Simulation summary

## InGaZnO4 (amorphous, low density, 4.75 g/cm³), O atom (bonded to 1 In and 3 Zn; 3.03 Å from the defect) at an O vacancy holding one H (charge -1; as H on metal; the missing O was bonded to 3 In; nearest metals In at 1.6 Å, In at 1.9 Å, In at 2.1 Å, Zn at 3.0 Å and Zn at 3.3 Å)
LAK on r2SCAN geometries results
remark: such values missed their lab check; a learned potential made the glass; it may ionize in a larger cell; metals trap two of the electrons, and in HSE06 such forms are almost never as stable as charge +1; the sign means little, as η is near 1
¹⁷O quadrupolar coupling constant C_Q: -1.12 MHz

## dried amorphous SiO2, with strained, exposed Si and 1.4 free OH per nm², reaction [C6H6N]* + Ru(tmm)(CO)3 → [C6H6N]Ru(tmm)(CO)2* + CO (Ru(tmm)(CO)3 = tricarbonyl(trimethylenemethane)ruthenium) at a full inhibitor layer of aniline (bound by aniline → C6H6N* + H*; 1.4 per nm²), less one molecule per cell,, 1.45 nm² cell
HSE06-D3(BJ)//r2SCAN+rVV10 results
remark: not checked against measurements; an unconfirmed saddle; one patch of a glass that a learned potential made; the slab has a lower form
transition-state level, with the zero of energy at the separated reactants: 1.40 eV
E_a from the adsorbed state: 2.13 eV